Computed values

We ran transition-state theory on HSE06-D3(BJ)//r²SCAN+rVV10 on the reaction O-H* + MoOCl4 → O-MoOCl3* + HCl on amine-functionalized monoclinic HfO₂(001) bearing 3.8 bridging NH₂ and 3.8 bridging OH groups per square nanometer (surface cell area 1.06 nm², p = 10 Pa) (remark: r2SCAN+rVV10 missed its lab check on sticking probabilities; a higher saddle may lie on the way; an unconfirmed saddle; from a constrained structure, not a true saddle; the slab has a lower form; with estimated vibrations) and found that its log10 of the net turnover frequency in s⁻¹ at 150 °C, neglecting competing reactions is 4.1, its log10 of the net turnover frequency in s⁻¹ at 250 °C, neglecting competing reactions is 4.2, its log10 of the net turnover frequency in s⁻¹ at 350 °C, neglecting competing reactions is 4.1 and its log10 of the net turnover frequency in s⁻¹ at 450 °C, neglecting competing reactions is 4.1.